DFT results

Formula, Space group, System, Functional, Density of states within about 0.2 eV of the Fermi energy [states/eV per atom]
α-scandium, -, "(0001) slab, 5.1 Å thick layer", rSCAN, 2.611
NbN, -, "(10-10) film, about 8 Å thick, with Zr for the outermost Nb", DFT (PBE), 0.419
ordered Ta0.5Nb0.5Al3, "C2/m, #12", "(0 1 0) slab, 9.6 Å thick layer", DFT (LDA), 0.446
IrNiCuAl3, P4mm, "(110) surface, 6.3 Å film", DFT (r2SCAN), 0.524
NbPSe, Immm, "(100) surface, 8.6 Å film", DFT (PBEsol), 0.527
WGeSi, "I4mm, #107", "(1 0 0) slab, 8.1 Å thick layer", DFT (LDA), 0.554
V2ZnAl, "P4/mmm, #123", -, DFT (PBEsol), 0.725
RhNiAl2, "P4/mmm, #123", "(1 1 0) slab, 8.3 Å thick layer", DFT (PBEsol), 0.393